Calculated properties

With PBE0-D3(BJ)//ωB97X-D3(BJ), we obtain for the gas-phase silylation ZrCl4 + Si2Cl6 → Zr(SiCl3)Cl3 + SiCl4 (remark: not checked against measurements; an atom bridges the metal and another atom in the product) a ΔHr(T = 298 K) of 100.5 kJ mol⁻¹.
With r²SCAN-D4//ωB97X-D3(BJ), we obtain for gas-phase Ir(acac)(cod) + H₂O₂ → Ir(OOH)(cod) + Hacac (Hacac: acetylacetone (enol), acac: acetylacetonate, cod: 1,5-cyclooctadiene) (remark: the same calculation in ωB97M-V missed its lab check on transition metals' reaction enthalpies; a species has a lower, rearranged form; a species is a high-lying singlet, not what would really form) a ΔHr(T = 298 K) of 99.5 kJ mol⁻¹.
With r²SCAN-D4//ωB97X-D3(BJ), we obtain for the gas-phase oxidative addition PtCl2(CO)2 + HF → PtHCl2F(CO)2 (remark: the same calculation in ωB97M-V missed its lab check on transition metals' reaction enthalpies) a ΔHr(T = 298 K) of 161.6 kJ mol⁻¹.
With r²SCAN-D4//ωB97X-D3(BJ), we obtain for the gas-phase protolysis Pt(CH3)2CpI + HI → Pt(CH3)CpI2 + CH4 (remark: the same calculation in ωB97M-V missed its lab check on transition metals' reaction enthalpies) a ΔHr(T = 298 K) of -97.6 kJ mol⁻¹.
Calculations on the gas-phase ligand exchange Ta((CH3)3CN)(N(CH3)2)3 + AlH(CH3)2 → TaH((CH3)3CN)(N(CH3)2)2 + Al(N(CH3)2)(CH3)2 with r²SCAN-D4//ωB97X-D3(BJ) (remark: not checked against measurements) yield a ΔHr(T = 298 K) of -5.3 kJ mol⁻¹.
With r²SCAN-D4//ωB97X-D3(BJ), we obtain for the gas-phase reaction CoCp(CO)2 + SiH(OSiH3)3 → CoH(CO)2 + Si(OSiH3)3(cyclo[CHCHCHCHCH]) (second reactant: a molecular model of a hydride; surface modeled: silica) (remark: not checked against measurements) a ΔHr(T = 298 K) of 222.7 kJ mol⁻¹.
Calculations on the gas-phase ligand exchange Pt(CH3)2(cod) + BCl3 → Pt(CH3)(cod)Cl + BCl2CH3 (cod: 1,5-cyclooctadiene) with PW6B95-D3(BJ)//ωB97X-D3(BJ) (remark: not checked against measurements) yield a ΔHr(T = 298 K) of -63.9 kJ mol⁻¹.
Calculations on the gas-phase ligand exchange MnCp2 + AlH3 → MnHCp + AlH2Cp with r²SCAN-D4//ωB97X-D3(BJ) (remark: not checked against measurements; a ground state's spin is unsure) yield a ΔHr(T = 298 K) of 18.7 kJ mol⁻¹.
Calculations on the protonolysis reaction Ti(CH₃)Cl₃ + CH₃CH(CH₃)OH → Ti(CH₃CH(CH₃)O)Cl₃ + CH₄ in the gas phase with r²SCAN-D4//ωB97X-D3(BJ) (remark: the same calculation in ωB97M-V missed its lab check on transition metals' reaction enthalpies) yield a ΔHr(T = 298 K) of -191.6 kJ mol⁻¹.
Calculations on the reaction of Ta(CH₃)Cl₂F₂ with HF to form TaCl₂F₃ and CH₄ in the gas phase with PBE0-D3(BJ)//ωB97X-D3(BJ) (remark: the same calculation in ωB97M-V missed its lab check on transition metals' reaction enthalpies) yield a ΔHr(T = 298 K) of -155.6 kJ mol⁻¹.
Calculations on the gas-phase protolysis Ni(acac)2 + (CH3)3CNH2 → Ni((CH3)3CNH)(acac) + Hacac (Hacac: acetylacetone (enol), acac: acetylacetonate) with ωB97M-V//ωB97X-D3(BJ) (remark: this method missed its lab check on transition metals' reaction enthalpies; a ground state's spin is unsure) yield a ΔHr(T = 298 K) of 119.2 kJ mol⁻¹, a ΔrG(100 °C, 1 bar) of 115.6 kJ mol⁻¹, a ΔrG(200 °C, 1 bar) of 115.0 kJ mol⁻¹, a ΔrG(300 °C, 1 bar) of 114.5 kJ mol⁻¹ and a ΔrG(400 °C, 1 bar) of 114.1 kJ mol⁻¹.
With CCSD(T)//ωB97X-D3(BJ), we obtain for the gas-phase protolysis WO2Cl2 + CH3SH → WO2(CH3S)Cl + HCl (remark: the same calculation in ωB97M-V missed its lab check on transition metals' reaction enthalpies) a ΔHr(T = 298 K) of 18.9 kJ mol⁻¹.
Calculations on the reaction of Ta(CH₃O)₅ with HI to form Ta(CH₃O)₄I and CH₃OH in the gas phase with r²SCAN-D4//ωB97X-D3(BJ) (remark: the same calculation in ωB97M-V missed its lab check on transition metals' reaction enthalpies) yield a ΔHr(T = 298 K) of -20.5 kJ mol⁻¹.
Calculations on the gas-phase abstraction CrO2Cl2 + SiH3 → CrO2Cl + SiH3Cl with PBE0-D3(BJ)//ωB97X-D3(BJ) (remark: the same calculation in ωB97M-V missed its lab check on transition metals' reaction enthalpies) yield a ΔHr(T = 298 K) of -167.5 kJ mol⁻¹.
Calculations on the gas-phase protolysis IrCl3 + CH3CH(CH3)OH → Ir(CH3CH(CH3)O)Cl2 + HCl with PW6B95-D3(BJ)//ωB97X-D3(BJ) (remark: the same calculation in ωB97M-V missed its lab check on transition metals' reaction enthalpies; strong spin-orbit coupling is left out) yield a ΔHr(T = 298 K) of 13.9 kJ mol⁻¹.
With CCSD(T)//ωB97X-D3(BJ), we obtain for the gas-phase ligand exchange Ti(N(CH3)2)2Cl2 + Si2H6 → TiH(N(CH3)2)Cl2 + CH3N(CH3)SiH2SiH3 (remark: not checked against measurements) a ΔHr(T = 298 K) of 96.5 kJ mol⁻¹.
With ωB97M-V//ωB97X-D3(BJ), we obtain for the gas-phase ligand exchange Al(CH3CH(CH3)O)(CH3)2 + SiCl(CH3)3 → Al(CH3)2Cl + Si(CH3)3(OCH(CH3)2) (remark: not checked against measurements) a ΔHr(T = 298 K) of -23.1 kJ mol⁻¹, a ΔrG(100 °C, 1 bar) of -20.4 kJ mol⁻¹, a ΔrG(200 °C, 1 bar) of -19.7 kJ mol⁻¹, a ΔrG(300 °C, 1 bar) of -19.0 kJ mol⁻¹ and a ΔrG(400 °C, 1 bar) of -18.3 kJ mol⁻¹.
Calculations on the gas-phase oxidative addition Rh(EtCp)(CO) + CH3OH → RhH(CH3O)(EtCp)(CO) with ωB97M-V//ωB97X-D3(BJ) (remark: this method missed its lab check on transition metals' reaction enthalpies) yield a ΔHr(T = 298 K) of -56.9 kJ mol⁻¹, a ΔrG(100 °C, 1 bar) of 10.0 kJ mol⁻¹, a ΔrG(200 °C, 1 bar) of 28.5 kJ mol⁻¹, a ΔrG(300 °C, 1 bar) of 47.0 kJ mol⁻¹ and a ΔrG(400 °C, 1 bar) of 65.4 kJ mol⁻¹.
With r²SCAN-D4//ωB97X-D3(BJ), we obtain for the gas-phase oxidative addition IrH(PF3)3 + SiH2Cl2 → IrH(SiH2Cl)Cl(PF3)3 (remark: the same calculation in ωB97M-V missed its lab check on transition metals' reaction enthalpies; the path may end in a higher isomer of the product) a ΔHr(T = 298 K) of -71.8 kJ mol⁻¹.
Calculations on the gas-phase oxidative addition NbHCp2 + CH3OH → NbH2(CH3O)Cp2 with ωB97M-V//ωB97X-D3(BJ) (remark: this method missed its lab check on transition metals' reaction enthalpies; the path may end in a higher isomer of the product) yield a ΔHr(T = 298 K) of -83.3 kJ mol⁻¹, a ΔrG(100 °C, 1 bar) of -15.2 kJ mol⁻¹, a ΔrG(200 °C, 1 bar) of 3.3 kJ mol⁻¹, a ΔrG(300 °C, 1 bar) of 21.7 kJ mol⁻¹ and a ΔrG(400 °C, 1 bar) of 40.0 kJ mol⁻¹.
With ωB97M-V//ωB97X-D3(BJ), we obtain for the ligand redistribution WH₂Cl₄(g) + BH₃(g) → WH₃Cl₃(g) + BH₂Cl(g) (remark: not checked against measurements) a ΔHr(T = 298 K) of -67.1 kJ mol⁻¹, a ΔrG(100 °C, 1 bar) of -71.5 kJ mol⁻¹, a ΔrG(200 °C, 1 bar) of -72.6 kJ mol⁻¹, a ΔrG(300 °C, 1 bar) of -73.7 kJ mol⁻¹ and a ΔrG(400 °C, 1 bar) of -74.7 kJ mol⁻¹.
Calculations on the gas-phase reaction between Al(CH₃)₂Cl and SiHCl yielding the insertion product Al(SiHClCH₃)(CH₃)Cl with PW6B95-D3(BJ)//ωB97X-D3(BJ) yield a ΔHr(T = 298 K) of -188.7 kJ mol⁻¹.
Calculations on the gas-phase reaction HfCp2Cl2 + Si(NH2)4 → Hf(NH2)Cp2Cl + SiCl(NH2)3 (second reactant: a molecular model of an amino group; surface modeled: silicon nitride) with ωB97M-V//ωB97X-D3(BJ) (remark: not checked against measurements) yield a ΔHr(T = 298 K) of 53.2 kJ mol⁻¹, a ΔrG(100 °C, 1 bar) of 43.7 kJ mol⁻¹, a ΔrG(200 °C, 1 bar) of 40.9 kJ mol⁻¹, a ΔrG(300 °C, 1 bar) of 38.2 kJ mol⁻¹ and a ΔrG(400 °C, 1 bar) of 35.3 kJ mol⁻¹.
With PW6B95-D3(BJ)//ωB97X-D3(BJ), we obtain for the ligand redistribution TaF₅(g) + Ga(CH₃)₃(g) → Ta(CH₃)F₄(g) + Ga(CH₃)₂F(g) (remark: not checked against measurements) a ΔHr(T = 298 K) of 30.0 kJ mol⁻¹.
With PBE0-D3(BJ)//ωB97X-D3(BJ), we obtain for the gas-phase ligand exchange Co(acac)2 + SiH(CH3)3 → CoH(acac) + Si(CH3)3(OC(CH3)(CHC(CH3)(O))) (acac: acetylacetonate) (remark: not checked against measurements) a ΔHr(T = 298 K) of 139.7 kJ mol⁻¹.
Calculations on the gas-phase protolysis IrF5I + HI → IrF4I2 + HF with r²SCAN-D4//ωB97X-D3(BJ) (remark: the same calculation in ωB97M-V missed its lab check on transition metals' reaction enthalpies; a species has a lower, rearranged form; strong spin-orbit coupling is left out) yield a ΔHr(T = 298 K) of -81.0 kJ mol⁻¹.
With PBE0-D3(BJ)//ωB97X-D3(BJ), we obtain for the ligand redistribution SnHCl₃(g) + BH₃(g) → SnH₂Cl₂(g) + BH₂Cl(g) (remark: not checked against measurements) a ΔHr(T = 298 K) of -24.6 kJ mol⁻¹.
Calculations on the reaction of W(CH₃O)₂Br₃ with CH₃OH to form W(CH₃O)₃Br₂ and HBr in the gas phase with r²SCAN-D4//ωB97X-D3(BJ) (remark: the same calculation in ωB97M-V missed its lab check on transition metals' reaction enthalpies; strong spin-orbit coupling is left out) yield a ΔHr(T = 298 K) of 10.8 kJ mol⁻¹.
With r²SCAN-D4//ωB97X-D3(BJ), we obtain for gas-phase abstraction from SiH₃N(CH₃)₂ by atomic fluorine to form SiH₃N(CH₂)(CH₃) and HF a ΔHr(T = 298 K) of -190.5 kJ mol⁻¹.
With PW6B95-D3(BJ)//ωB97X-D3(BJ), we obtain for the addition WO₂Cl₂(g) + HCOOH(g) → WO(HCOO)(OH)Cl₂(g) (remark: not checked against measurements) a ΔHr(T = 298 K) of -46.3 kJ mol⁻¹.
With PW6B95-D3(BJ)//ωB97X-D3(BJ), we obtain for the gas-phase abstraction Cu(P(CH3)3)(acac) + OH → Cu(P(CH2)(CH3)2)(acac) + H2O (acac: acetylacetonate) (remark: the same calculation in ωB97M-V missed its lab check on transition metals' reaction enthalpies) a ΔHr(T = 298 K) of -83.2 kJ mol⁻¹.
Calculations on the gas-phase reaction between WBr₅ and SiF₂ yielding the insertion product W(SiBrF₂)Br₄ with PW6B95-D3(BJ)//ωB97X-D3(BJ) (remark: the same calculation in ωB97M-V missed its lab check on transition metals' reaction enthalpies; strong spin-orbit coupling is left out; an atom bridges the metal and another atom in the product) yield a ΔHr(T = 298 K) of -156.9 kJ mol⁻¹.